Computed values

HSE06 (relaxed in HSE06) + transition-state theory with r²SCAN prefactors predicts that H interstitial in low-density amorphous InGaZnO4 (4.75 g/cm³) (168-atom sample no. 6) (remark: a learned potential made the glass; the activation energy is too high, to judge by measurements) has a log10 D (cm²/s) at 100 °C, q = +1 of -20.9, a log10 D (cm²/s) at 200 °C, q = +1 of -16.8, a log10 D (cm²/s) at 300 °C, q = +1 of -14.2 and a log10 D (cm²/s) at 400 °C, q = +1 of -12.3.